Computed values

Formula & Space group & Theory & Mean interatomic distance between zinc and its 10 nearest neighbouring atoms [angstrom] & Mean interatomic distance between cadmium and its 10 nearest neighbouring atoms [angstrom] \\
\hline
ordered Mg$_{0.6}$Zn$_{0.3}$Cd$_{0.1}$ & Cm & DFT (r2SCAN) & 2.861 & 2.934 \\